DFT results

crystal  space group  system  lab value  theory  remark  result
C2F6Br5SeTa  Cmc21, no. 36  -  -  r²SCAN+rVV10  -  calculated electronic band gap 2.43 eV
RuAgF6  P-31c, no. 163  at 5 GPa  -  DFT (LDA)  -  net magnetic moment μ 0.38 Bohr magnetons per atom
3C-SiC  -  +1% biaxial strain in the (111) plane  unstrained SiC (3C, F-43m): hole mass 0.45 m_e  GLLB-SC  -  hole conductivity effective mass (directional harmonic mean) 0.522 m₀
AgCo4Ni3  P3m1  -1.5% biaxial strain in the (0001) plane  -  DFT (PBEsol)  -  DOS within ~0.2 eV of E_F 1.014 states/eV per atom; spin polarisation near the Fermi level -66.80 %; largest local spin magnetic moment μ_spin 1.712 μB; total energy per atom referenced to zero strain 7.788 meV per atom; average in-plane stress (σ_xx + σ_yy)/2 (tensile > 0) -7.708 GPa
C5H5NO3  Pnma, no. 62  at 2 GPa  -  rVV10  -  lowest zone-centre optic mode frequency (negative when imaginary) -39.07 1/cm
Pb3ZnSSe3  Amm2, no. 38  at 0.5 GPa  -  GW (G₀W₀@HSE06)  -  calculated direct gap E_g,dir 0.994 eV
Mn2Ag2AsS6  C2/m  spins ferromagnetic  -  OFR2  -  net magnetic moment μ 0.42 Bohr magnetons per atom
Ru3Co2  I4/mmm, no. 139  +2.4% uniaxial strain along [001]  -  DFT (LDA)  -  total energy per atom referenced to zero strain 6.499 meV per atom; longitudinal stress in uniaxial tension (+) or compression (−) 7.377 GPa
PbCuTiH6  F-43m, no. 216  -  -  DFT (r2SCAN)  -  DOS within ~0.2 eV of E_F 0.400 states/eV per atom; spin polarisation near the Fermi level 81.38 %; largest local spin magnetic moment μ_spin 0.616 μB
CsMg3CdAs3  Pmm2, no. 25  -  -  r²SCAN+D3(BJ)  -  volume 26.5 A^3/atom
Sc4PdPt2Ga  R-3m, no. 166  -  -  DFT (r2SCAN)  -  cell parameter a 4.668 angstrom; cell length c 22.88 angstrom; ρ_calc 8.606 g/cc; average nearest-neighbor distance 2.830 angstrom; shortest Sc nearest-neighbour distance 2.810 angstrom; maximum first-shell Sc–neighbour separation r_max 3.295 angstrom
CaYSe2  Fd-3m  -  -  DFT (r2SCAN)  -  DOS within ~0.4 eV of E_F 0.356 states/eV per atom; ΔE vs. P4/mmm order -1.420 meV per atom
C6H10O6  C2, no. 5  -  -  rVV10  doubtful  conduction-band effective mass 8.76 m₀
KAl2TaO6  R-3, no. 148  -  -  DFT (r2SCAN)  -  conduction-band effective mass 1.36 m₀
Ga6AlN2Sb5  Cm, no. 8  -  -  hybrid DFT (HSE06)  -  calculated electronic band gap 0.00 eV
WRu2Zn  P4/mmm  -  -  DFT (r2SCAN)  -  volume 14.1 A^3/atom
ScV2B6  P63/mmc  -  -  AM05  -  DOS within ~0.4 eV of E_F 0.300 states/eV per atom; energy per atom referenced to the P6/mmm-ordered phase with 50% unlike pairs -3.284 meV per atom
φ-AgIn2  -  -0.75% uniaxial strain along [001]  -  DFT (PBEsol)  -  DOS within ~0.2 eV of E_F 0.393 states/eV per atom
AgAl2Te4  P-42m, no. 111  -  -  DFT (r2SCAN)  -  B_0 32 GPa
ZnH12TeO9  R3, no. 146  at 3 GPa  -  PBEsol+U  -  conduction-band effective mass 1.63 m₀
CuCr4AlSe8  F-43m  -  -  optB86b-vdW  -  largest local spin magnetic moment μ_spin 2.912 μB
Ni2Se  Cmcm, no. 63  +2% uniaxial strain along [001], other dimensions held  -  hybrid DFT (HSE06)  -  DOS within ~0.2 eV of E_F 0.503 states/eV per atom
LiH2I  P21/m, no. 11  -  -  rev-vdW-DF2  -  shortest H nearest-neighbour distance 0.766 angstrom; maximum first-shell H–neighbour separation r_max 0.766 angstrom
Ti5Al3  I4/mcm, no. 140  -  -  GAM  -  ΔH_f -0.30 eV per atom
PdCd  Pm-3m, no. 221  -  -  MVS  -  DOS within ~0.2 eV of E_F 0.383 states/eV per atom
skutterudite LaOs4As12  -  -  -  optB88-vdW  -  DOS within ~0.4 eV of E_F 0.592 states/eV per atom
WAu3  Pmmn, no. 59  +1.5% uniaxial strain along [010], other dimensions held  -  LAK  -  DOS within ~0.2 eV of E_F 1.016 states/eV per atom
Y3Mg4Al2  C2/m, no. 12  -  -  DFT (r2SCAN)  -  ρ_calc 3.164 g/cc; average nearest-neighbor distance 2.960 angstrom; cell parameter a 11.02 angstrom; lattice parameter b 4.929 angstrom; cell length c 9.269 angstrom; lattice angle β of the conventional cell 119.4 deg
Cu3As  Pm-3n  -  -  DFT (PBEsol)  doubtful  DOS within ~0.2 eV of E_F 0.290 states/eV per atom
Ta12RhAuSb2  Pmm2, no. 25  -  -  hybrid DFT (HSE06)  -  DOS within ~0.4 eV of E_F 0.577 states/eV per atom
BaFeCoP2  C2, no. 5  -  -  DFT (r2SCAN)  -  DOS within ~0.4 eV of E_F 0.494 states/eV per atom; ΔE vs. I-4m2 order 5.250 meV per atom
UBi2O6  P-3m1, no. 164  +1.5% biaxial strain in the (0001) plane, other dimensions held  -  DFT (PBEsol)  -  lowest zone-centre optic mode frequency (negative when imaginary) 60.05 1/cm; average high-frequency dielectric constant 7.837; zero-frequency electronic refractive index (directional average) 2.799; birefringence (n_e − n_o) -0.056